Simulation summary

GaSeI in R3m, rhombohedral / hybrid DFT (HSE06) / calculated band gap: 0.90 eV
Ti2V3Tc4 in P-3m1, trigonal / DFT (r2SCAN) / density: 8.36 g/cm³ / energy above competing phases: 61 meV/atom / cohesive energy: 5.81 eV/atom / states at Fermi level: 0.46 per eV per atom
layered perovskite Sr2VO4 / r2SCAN+U / largest atomic moment: 0.77 μB / magnetisation: 0.00 T / lead of parallel spins over the best other order: -11 meV per magnetic atom
MgF2 in Pnma, orthorhombic / r2SCAN+rVV10 / mean surface energy of the equilibrium shape: 0.69 J/m² / share of the equilibrium shape on its main form of face: 28 % / flatness of the equilibrium shape: 1.58 / elongation of the equilibrium shape: 1.05 / formation energy of a 5 nm particle: -3.712 eV per atom